First-principles data

Formula  Symmetry  Case  Theory  Electron effective mass [m_e]
CrS2  R3m  sheet, 4 layers  r2SCAN+D3(BJ)  0.83
Rb3K3Cd6AsP5  No. 157  -  DFT-r2SCAN  0.07